Computed values

crystal  system  functional  remark  segregation energy from a substitutional site in bulk HfO2 (negative if bound) [eV]
N on the O sublattice at the (101) twin boundary of monoclinic HfO<sub>2</sub>  substituting on the most open O site, charge -1, one solute atom per 0.82 nm²  DFT (r2SCAN)  not checked against measurements; no finite-size charge correction  0.19